First-principles data

clean m-HfO2(001), F atom (in F5W; bonded to W, and to Hf of the surface; F-W 1.93 Å, F-surface Hf 2.39 Å) of reacted WF6 (split into F5OW (with O from the slab, on Hf) and F (on Hf)), adsorbate coverage of 0.95 per nm² / HSE06 ΔSCF on r²SCAN+rVV10 geometries (remark: its lab check passed, but had no case like this; the surface is metastable, as it has a lower form; other products may be lower) / core-level F 1s binding energy (from the vacuum level of the adsorbate-free surface, calibrated to one measured line) 692.41 eV
amorphous InGaZnO_x (In/Ga/Zn molar ratio 1/3/6), In atom (with a share of the trapped electrons; neighbours O at 2.07, 2.14 and 2.23 Å; nearest metal Zn at 2.59 Å; 2.91 Å from the defect) at interstitial H (charge -1; as a hydroxyl; nearest metals Zn at 2.4 Å, Zn at 2.7 Å, In at 2.7 Å, In at 2.7 Å and In at 2.8 Å) / HSE06 ΔSCF on r²SCAN geometries (remark: not checked against measurements; a learned potential made the glass; metals trap two of the electrons, and in HSE06 such forms are almost never as stable as charge +1; includes a lasting rearrangement of the glass; without the cell's charged background, about 0.2 eV higher per unit of positive charge) / core-level In 3d binding-energy shift (relative to its element's mean in the defect-free film) -0.06 eV
a-TiO2 with a surface OH coverage of 4.1 per nm², tetrakis(dimethylamido)hafnium adsorbed on a full inhibitor layer of acetylacetone (enol) (bound by Hacac + OH* → C5H7O2* + H2O; 2.0 per nm²), less one molecule per cell,, at a gas pressure of 10 Pa, in a 1.46 nm² simulation cell / transition-state theory on optB88-vdW//r²SCAN+rVV10 (remark: not checked against measurements; one patch of a glass that a learned potential made; with estimated vibrations) / log10 of the equilibrium fractional coverage by the intact molecule, ignoring reactions (250 °C) -2.1
the reaction Ir(PF3)2* → Ir(PF3)* + PF3* on Al/Ir-terminated IrAl(110) / RPBE//rev-vdW-DF2 (remark: this method puts whole depositions too far uphill) / reaction energy (each species adsorbed separately) 0.06 eV
gaseous Bi(SH), name: (sulfanyl)bismuth / binary-encounter-Bethe (BEB) theory on Hartree-Fock orbitals with an ωB97M-V threshold (remark: not checked against measurements) / electron-impact ionization rate coefficient (Maxwellian electrons, kT = 2 eV) 8.7e-16 m³/s / electron-impact ionization rate coefficient (Maxwellian electrons, kT = 3 eV) 5e-15 m³/s / electron-impact ionization rate coefficient (Maxwellian electrons, kT = 5 eV) 2.4e-14 m³/s / electron-impact ionization rate coefficient (Maxwellian electrons, kT = 10 eV) 9.2e-14 m³/s
single Zn atom on free-standing ML 1H-NbS2 with one empty S column, as adsorbed / rev-vdW-DF2 (remark: the same calculation in r2SCAN+rVV10 missed its lab check) / distance from the sheet's mid-plane 1.99 Å
freestanding (-101)-oriented monoclinic Hf0.5Zr0.5O2 (P21/c) thin film with a thickness of 7 cation layers, clean surfaces, Hf and Zr occupying alternate lattice planes / HSE06 on r²SCAN+rVV10 geometries (remark: not checked against measurements; the k-mesh can miss a band edge) / ionisation energy (mean of both faces) 7.44 eV / electron affinity (mean of both faces) 1.85 eV / calculated band gap (counting any surface states) 5.59 eV
a-InGaZnO4 (cooling rate 3 K/ps), In atom (bonded to 6 O and 1 H; to 7 O without the defect; 2.02 Å from the defect) at an O vacancy holding one H (charge +1; as H on metal; the missing O was bonded to 3 In and 1 Zn; nearest metals In at 2.1 Å, In at 2.1 Å, In at 2.5 Å, Zn at 2.7 Å and Ga at 3.1 Å) / r2SCAN (remark: not checked against measurements; a learned potential made the glass; without the cell's charged background, about 0.2 eV higher per unit of positive charge; with the core hole its sign may differ) / initial-state In 1s binding-energy shift (relative to its element's mean in the defect-free film) 0.12 eV / initial-state In 1s binding-energy shift (relative to the same atom without the defect) 0.39 eV
cassiterite (tin dioxide), Ga_{Sn}-Nb_{Sn} pair, charge 0, atom: Nb with 6 O at 1.92 to 2.08 Å, part of the defect / r2SCAN / Bader charge of Nb (ground state) 2.88 e
alpha-quartz GeO2 in P3121, H migration by the interstitial mechanism, path: the lowest for long-range travel, charge +1 / r2SCAN (remark: a rival form or path lies close; not checked against measurements) / lowest principal value of the saddle's elastic dipole less the ground state's orientation average (positive if it expands the crystal) -3.5 eV / middle principal value of the saddle's elastic dipole less the ground state's orientation average (positive if it expands the crystal) -0.5 eV / highest principal value of the saddle's elastic dipole less the ground state's orientation average (positive if it expands the crystal) 1.4 eV
Ge (Fd-3m) doped with 0.781 at.% substitutional P (3.4×10²⁰ cm⁻³), periodic neutral impurities, r2SCAN lattice of the undoped host, spin-orbit coupling neglected, conduction band minimum taken at the L point / TASK on r²SCAN geometries (remark: not checked against measurements) / band velocity relative to the undoped band's (corrected for the array's band folding, at the Fermi surface) 0.96 / spectral weight kept by the unfolded band (at the Fermi surface) 94 % / share of the band on P (at the Fermi surface) 5.3 % / share of the band on the replaced atom before doping (at the Fermi surface) 0.8 %
gas-phase ion-pair formation e⁻ + Rh(Me-amd)(CO) → Rh(CO)⁺ + Me-amd⁻ + e⁻, Me-amd: N,N'-dimethylacetamidinato / r²SCAN-D4//ωB97X-D3(BJ) (remark: not checked against measurements) / thermochemical threshold energy at 0 K 9.63 eV
splitting of chemisorbed CH3C(CH)CH3 into adsorbed CH3C(C)CH3 and a hydrogen adatom on Al-terminated Al3Ti(110) / rev-vdW-DF2 (remark: this method missed its lab check) / activation barrier from the adsorbed reactant 0.48 eV
clean (110) facet of W, reaction [C6H13S]* + HfCp(NMe2)3 → NMe2* + [C6H13S]Hf(C5H5)(NMe2)2 (HfCp(NMe2)3 = (cyclopentadienyl)tris(dimethylamido)hafnium) at a full inhibitor layer of hexanethiol (bound by HexSH → C6H13S* + ½ H2; 6.1 per nm²), 1.48 nm² surface unit cell / optB88-vdW//r²SCAN+rVV10 (remark: not checked against measurements; from a constrained structure, not a true saddle) / transition-state energy (relative to the separated reactants) 14.10 eV / activation barrier (from the adsorbed state) 14.67 eV
cobalt aluminide in Pm-3m, No. 221, freestanding (110) thin film (t = 1.8 nm), number of atomic layers N = 9 / RPBE on rescaled PBEsol geometries / density of states at the Fermi level 0.428 states/(eV atom)
the aqueous cleavage of the Ge-Si bond of GeH(SiH3)2-SiH3 (a cluster model of SiGe) by HF, 3 further explicit waters, etchant at 1 mol/L, direct path with no adduct / ωB97M-V/C-PCM//B3LYP-D4 (remark: this method missed its lab check; ωB97M-V's barriers for Ge and SiGe are far above those from measured etch rates) / Gibbs energy barrier at 25 °C (largest rise from the reactants or any minimum reached first) 198.6 kJ/mol / log10 of the Eyring rate per bond in s⁻¹ (25 °C, 1 mol/L of etchant) -22.0